compound  symmetry  system  theory  remark  result
hexagonal Hf4C2AsTe (11-20) surface  No. 187  film thickness 6.9 Å  HSE06  -  theoretical bandgap energy 0.00 eV
PtCo2Mo  -  (100)-oriented slab, thickness ≈ 7 Å, Rh substituted for the outermost Co  HSE06  -  density of states N(E) averaged over approximately EF ± 0.2 eV 0.450 states/eV per atom; spin polarization P close to the Fermi level -13.93 %; largest atomic spin magnetic moment 2.109 μ_B
trigonal Al2Ta5TiC4  No. 164  neutral Al vacancy (VAl), 48-atom host supercell, chemical potentials taken from the elemental phases  PBEsol  doubtful  energy of formation 3.53 eV
rhombohedral ZrHf2Al4C6  No. 160  neutral Zr-on-Hf antisite (ZrHf) (site 1 of 2), 52-atom host supercell, chemical potentials taken from the elemental phases  HSE06  doubtful: it includes the strain energy of another functional's geometry  energy of formation 0.07 eV
YLuInSc3Pd6  Imm2  -  PET-MAD-S 1.6 (machine-learned potential)  -  highest Gamma-point phonon wavenumber of the calculated cell 221.4 cm-1; energy of mixing ΔE_mix (reference states: YLu2Sc3Pd6 and YIn2Sc3Pd6, both in space group Immm) -0.767 meV per atom
D019 Co3W  No. 194  Pt on the Co site (PtCo), on 1 of 18 sublattice sites  PBEsol+DMFT  -  largest long-lived d-shell local moment in the paramagnetic state 0.240 μ_B; max. instantaneous d moment 1.462 μ_B
La8Ir5Ni  I-4  neutral Ir vacancy (site 1 of 2), 28-atom cell, from the pure elements  HSE06  doubtful: it includes the strain energy of another functional's geometry  energy of formation 1.01 eV
tetragonal Cu4PbCa3As4F4  No. 107  -  r2SCAN+SOC  -  density of states N(E) averaged over approximately EF ± 0.4 eV 0.380 states/eV per atom
rhombohedral NiPtCoSi3  No. 160  neutral Pt vacancy (VPt), 24-atom host supercell, chemical potentials taken from the elemental phases  r2SCAN  -  energy of formation 1.91 eV
Ga2SeS  -  neutral S-on-Ga antisite (SGa) (next to 1 Ga, 2 S and 1 Se) in a sheet, simulation box of 32 atoms  r2SCAN+D3(BJ)-ATM  -  theoretical widest DOS gap near the Fermi level EF 1.320 eV; theoretical HOMO-LUMO energy gap ΔEHL 0.646 eV
monoclinic In3P2Sb  No. 4  Sn on the Sb site (SnSb), on 1 of 4 sublattice sites  HSE06  doubtful  substitutional energy 1.01 eV
rhombohedral In3Ag3Mg  No. 148  -  PBEsol  -  lowest optical-branch frequency at the BZ center (negative for an imaginary mode) 41.39 cm-1